DFT results

r2SCAN meta-GGA gives K$_2$CdSnBr$_6$ (R3) an elastic Debye temperature of 139.3 K.